Calculations on Te2SeO7 in Pmn21, No. 31 with r²SCAN (on a learned potential's structures, which DFT didn't relax again where its forces were small, with any size correction from that potential's own relaxations) yield an interstitial Cu migration barrier along the lowest-energy path of 0.556 eV.
With r²SCAN (on a learned potential's structures, which DFT didn't relax again where its forces were small, with any size correction from that potential's own relaxations), we obtain for Mg3NiO4 in Pm-3m, No. 221 (ion: Cu, by: interstitial, directions: 1) (remark: here with no correction for the supercell's size) an interstitial Cu migration barrier along the lowest-energy path of 0.6 eV.
With r²SCAN+U (on a learned potential's structures, which DFT didn't relax again where its forces were small, with any size correction from that potential's own relaxations), we obtain for rhombohedral BiFeO3 (remark: here with no correction for the supercell's size) an interstitial Cu migration barrier along the lowest-energy path of 0.827 eV.
Calculations on Li2C2O4 in P21/c, No. 14 with r²SCAN+rVV10 (on a learned potential's structures, which DFT didn't relax again where its forces were small, with any size correction from that potential's own relaxations) yield an interstitial Cu migration barrier along the lowest-energy path of 0.489 eV.
Calculations on La3YO6 in R-3, No. 148 with r²SCAN (on a learned potential's structures, which DFT didn't relax again where its forces were small, with any size correction from that potential's own relaxations) yield an interstitial Cu migration barrier along the lowest-energy path of 0.734 eV.
Calculations on La3GaO6 in Cmc21, No. 36 with r²SCAN (on a learned potential's structures, which DFT didn't relax again where its forces were small, with any size correction from that potential's own relaxations) yield an interstitial Cu migration barrier along the lowest-energy path of 0.274 eV.
With r²SCAN (on a learned potential's structures, which DFT didn't relax again where its forces were small, with any size correction from that potential's own relaxations), we obtain for GdV2O4 in I41/amd, No. 141 an interstitial Cu migration barrier along the lowest-energy path of 0.354 eV.
With r²SCAN (on a learned potential's structures, which DFT didn't relax again where its forces were small, with any size correction from that potential's own relaxations), we obtain for Ag2GaBO4 in I-4, No. 82 an interstitial Cu migration barrier along the lowest-energy path of 0.98 eV.
With r²SCAN (on a learned potential's structures, which DFT didn't relax again where its forces were small, with any size correction from that potential's own relaxations), we obtain for HfGeO4 in I41/a (ion: Cu, by: interstitial, directions: 1) (remark: here with no correction for the supercell's size) an interstitial Cu migration barrier along the lowest-energy path of 0.77 eV.
With r²SCAN (on a learned potential's structures, which DFT didn't relax again where its forces were small, with any size correction from that potential's own relaxations), we obtain for BaY2O4 in Pnma an interstitial Cu migration barrier along the lowest-energy path of 0.944 eV.
With r²SCAN (on a learned potential's structures, which DFT didn't relax again where its forces were small, with any size correction from that potential's own relaxations), we obtain for BiTiO3Br in C2/m, No. 12 (ion: Cu, by: interstitial, directions: 1) an interstitial Cu migration barrier along the lowest-energy path of 0.324 eV.
With r²SCAN+U (on a learned potential's structures, which DFT didn't relax again where its forces were small, with any size correction from that potential's own relaxations), we obtain for Ca3FeAlZr2SiO12 in I-42d, No. 122 (remark: here with no correction for the supercell's size) an interstitial Cu migration barrier along the lowest-energy path of 0.727 eV.
Calculations on 2H-BaNiO3 in P63/mmc with r²SCAN+U (on a learned potential's structures, which DFT didn't relax again where its forces were small, with any size correction from that potential's own relaxations) (remark: here with no correction for the supercell's size) yield an interstitial Cu migration barrier along the lowest-energy path of 0.911 eV.
With r²SCAN (on a learned potential's structures, which DFT didn't relax again where its forces were small, with any size correction from that potential's own relaxations), we obtain for Ca2Ga2O5 in Ima2 an interstitial Cu migration barrier along the lowest-energy path of 0.392 eV.
Calculations on Zn2Mo3O8 in P63mc, No. 186 (ion: Cu, by: interstitial, directions: 1) with r²SCAN (on a learned potential's structures, which DFT didn't relax again where its forces were small, with any size correction from that potential's own relaxations) (remark: here with no correction for the supercell's size) yield an interstitial Cu migration barrier along the lowest-energy path of 0.595 eV.